Compound	Space group	Case	Theory	Remark	Result
Mg3In2SnO8	Cm	neutral Mg-on-In antisite defect (Mg_In) (site 1 of 2), 28-atom supercell, referenced to the pure elements	HSE06	doubtful: it includes the strain energy of another functional's geometry	formation energy E_f 0.7 eV
Ni2V2O7	C2/c	-	r²SCAN	not the ground state	density 3.834 g cm⁻³; average nearest-neighbor distance 1.740 Å; unit cell dimension a 7.523 Å; b 8.085 Å; unit-cell edge length c 10.13 Å; β angle of the conventional unit cell 111.4 degrees